Compound, Theory, Remark, Allen-Feldman thermal conductivity at 300 K [W/(m K)], Thermal diffusivity at 300 K [mm²/s]
amorphous 28Ga₂O₃–40GeO₂–26.7WO₃–5.3In₂O₃ (mol%), r²SCAN+rVV10, a learned potential made the glass; this method failed its lab check; its conductivities tend to be low, 0.544, 0.265
amorphous 57.9HfO₂–32.8SrO–9.3Sc₂O₃ (mol%), r²SCAN+rVV10, a learned potential made the glass; this method failed its lab check; its conductivities tend to be low, 0.720, 0.309
a-C₅₅B₃₅Si₁₀ (2.907 g/cm3), r²SCAN+rVV10, a learned potential made the glass; this method failed its lab check; its conductivities tend to be low, 1.67, 0.689
a-Ge₄₁Sb₂₅Se₃₄, r²SCAN+rVV10, a learned potential made the glass; this method failed its lab check; its conductivities tend to be low, 0.179, 0.125
amorphous Sb22As19Se59, r²SCAN+rVV10, a learned potential made the glass; this method failed its lab check; its conductivities tend to be low, 0.160, 0.120
a-Zr₀.₃₄La₀.₃₁Mg₀.₂₄Hf₀.₁₁O₁.₃₃₂N₀.₁₈₂, r²SCAN+rVV10, a learned potential made the glass; this method failed its lab check; its conductivities tend to be low, 0.817, 0.351
amorphous Hf49Al29Zr22 oxynitride with 45% N, r²SCAN+rVV10, a learned potential made the glass; this method failed its lab check; its conductivities tend to be low, 0.810, 0.336
amorphous Hf60Y34Si6 oxide, r²SCAN+rVV10, a learned potential made the glass; this method failed its lab check; its conductivities tend to be low, 0.833, 0.336
a-Si₀.₅₁Al₀.₃₉Zr₀.₁O₀.₉₂₁N₀.₅₈₉, r²SCAN+rVV10, a learned potential made the glass; this method failed its lab check; its conductivities tend to be low, 1.11, 0.510
a-Ge₄₁As₂₁Te₂₂Se₁₆, r²SCAN+rVV10, a learned potential made the glass; this method failed its lab check; its conductivities tend to be low, 0.175, 0.124
a-Sn₁₃Se₈₇, r²SCAN+rVV10, a learned potential made the glass; this method failed its lab check; its conductivities tend to be low, 0.129, 0.102
a-As₅Se₆₈Te₂₇, r²SCAN+rVV10, a learned potential made the glass; this method failed its lab check; its conductivities tend to be low, 0.135, 0.109
amorphous Ge27Te73, r²SCAN+rVV10, a learned potential made the glass; this method failed its lab check; its conductivities tend to be low, 0.127, 0.111
a-Si₀.₈₈Zr₀.₁₂O₀.₂₄N₁.₁₇₃, r²SCAN+rVV10, a learned potential made the glass; this method failed its lab check; its conductivities tend to be low, 1.13, 0.549
a-Si₁₀Te₉₀, r²SCAN+rVV10, a learned potential made the glass; this method failed its lab check; its conductivities tend to be low, 0.125, 0.115
amorphous Si89Zr11 oxynitride with 76% N, r²SCAN+rVV10, a learned potential made the glass; this method failed its lab check; its conductivities tend to be low, 1.15, 0.555
amorphous Zn54In31Al15 oxide, r²SCAN+rVV10, a learned potential made the glass; this method failed its lab check; its conductivities tend to be low, 0.739, 0.287
amorphous Nb50La27Al23 oxide, r²SCAN+rVV10, a learned potential made the glass; this method failed its lab check; its conductivities tend to be low, 0.774, 0.346
amorphous As7Sb7Te86, r²SCAN+rVV10, a learned potential made the glass; this method failed its lab check; its conductivities tend to be low, 0.146, 0.128
a-Ge₄₉Sb₁₈Se₃₃, r²SCAN+rVV10, a learned potential made the glass; this method failed its lab check; its conductivities tend to be low, 0.204, 0.139
amorphous 25.8Ga₂O₃–47.8SnO₂–26.4ZnO (mol%), r²SCAN+rVV10, a learned potential made the glass; this method failed its lab check; its conductivities tend to be low, 0.825, 0.321
a-Ge₄₉Sb₁₂Se₃₉, r²SCAN+rVV10, a learned potential made the glass; this method failed its lab check; its conductivities tend to be low, 0.204, 0.138
a-Ge₄₀As₁₇Se₄₃, r²SCAN+rVV10, a learned potential made the glass; this method failed its lab check; its conductivities tend to be low, 0.189, 0.129
a-Ga₁₅Ge₂₀Se₆₅, r²SCAN+rVV10, a learned potential made the glass; this method failed its lab check; its conductivities tend to be low, 0.174, 0.128